Within DFT-PBEsol, ordered MgSi0.5Ge0.5P0.5Sb1.5 (P1, no. 1) (remark: doubtful) is found to have an orientationally averaged electronic relative permittivity εr,∞ of 13.99 and a n∞ (orientational average) of 3.740.